Simulation summary

At the r2SCAN, averaged at 300 K level, ordered Mg0.75Zn0.25O [I4/mmm] shows a direction-averaged hole mass of 0.86 m₀.